Computed values

At the r2SCAN level, a neutral Mg antisite on the Zn site (site 1 of 3) in MgZn3SSe3 (space group Cm) (simulation box of 32 atoms) shows a mean radial displacement of the defect's first coordination shell (positive outward) of 0.072 Å and a maximum host-atom displacement Δr_max of 0.091 Å.
According to PBEsol, a neutral Al vacancy (next to 1 P and 3 Sb) in Al4PAsSb2 (space group R3m) (32-atom cell) (remark: doubtful) has a total magnetization of the cell of 0.182 μB and a largest on-site spin moment of 0.036 μB.
According to SevenNet-l3i5 (machine-learned potential), Ba4Co4Si3Ge (space group I4mm) (remark: doubtful: it relaxed to a cell whose proportions differ from the given one's by over 8%) has a volume per atom of 25 Å3/atom.
At the PBEsol level, a neutral Pt-site vacancy in La3Pt2NiZn3 (space group P-62m) (27 atoms per supercell, pure elements as reference) shows an E_f of 2.1 eV.
At the LDA level, the (11-20) surface of Cs5CuSb2 (space group R-3m) (15.9 Å film) (remark: doubtful: it includes the strain energy of another functional's geometry) shows a γ_surf of 0.4 J/m².
At the r2SCAN level, a neutral Al antisite on the Ti site (next to 1 Ag, 5 Al, 6 Cu and 4 Ti) in Ti4AgCu3Al4 (space group Amm2) (simulation box of 36 atoms) (remark: doubtful) shows a total magnetization of the cell of 13.65 μB.
At the PBEsol level, In incorporated on the Ru sublattice in marcasite-type ruthenium dinitride (substituted fraction x = 1/8) shows a substitution energy of 1.1 eV.
At the PBEsol level, the (11-20) surface plane of Mg2InN (space group R-3m) (4.8 Å slab) shows a density of states within about 0.2 eV of the Fermi energy of 0.342 states/eV per atom.